crystal & system & method & remark & result \\
\hline
reaction tmm* → CH2C(CH)CH2* + H* on Ru(0001) & tmm: trimethylenemethane & optB88-vdW//rev-vdW-DF2 & the same calculation in rev-vdW-DF2 missed its lab check & E$_{TS}$ − E$_{IS}$, with the adsorbed reactant as initial state 0.91 eV \\
the reaction MoO2F2* → MoOF2* + O* on Mo(110) precovered with 10.7 H per nm² & 1.12 nm² cell & rev-vdW-DF2 & this method missed its lab check on clean surfaces' barriers; only an estimate, as no saddle converged & E$_{TS}$ − E$_{IS}$, with the adsorbed reactant as initial state 0.42 eV; TS energy vs. gas-phase reactant -3.15 eV \\
dissociation of adsorbed cyclo[C(CCHO)CCHCHCH] into cyclo[C(CCH)CCHCHCH]* and O* on Rh(211) & - & RPBE//rev-vdW-DF2 & - & E$_{TS}$ − E$_{IS}$, with the adsorbed reactant as initial state 1.28 eV \\
CH$_{2}$CC(O)CHCCC* dissociation to CHCC(O)CHCCC* + H* at the (211) surface of iridium & - & rev-vdW-DF2 & this method missed its lab check & E$_{TS}$ − E$_{IS}$, with the adsorbed reactant as initial state 0.87 eV \\
CH$_{3}$CHCH$_{2}$* dissociation to CH$_{3}$CHCH* + H* at the (0001) surface of cobalt & - & rev-vdW-DF2 & this method missed its lab check & E$_{TS}$ − E$_{IS}$, with the adsorbed reactant as initial state 0.50 eV; TS energy vs. gas-phase reactant -0.65 eV \\
reaction AlH(Cp)* → AlH* + (Cp)* on Al-terminated Al3Ta(110) & - & RPBE//rev-vdW-DF2 & the saddle has no imaginary mode on a rigid slab & E$_{TS}$ − E$_{IS}$, with the adsorbed reactant as initial state 0.69 eV \\